Simulation summary

With r2SCAN, we obtain for an O vacancy with added 2 H near the interface of SiO2 on the polar faces of 4H-SiC (0.9 Å into the amorphous SiO2 from interface 1, the Si face (0001) of 4H-SiC against SiO2) (remark: one site in one model; one charge is only metastable; the passivant doesn't stay bonded at the defect; the same calculation in HSE06 missed its lab check) a +4/+3 trap level above the valence band edge of 4H-SiC of -0.01 eV, a +4/+2 trap level above the valence band edge of 4H-SiC of -0.93 eV and a +3/+2 trap level above the valence band edge of 4H-SiC of -1.85 eV.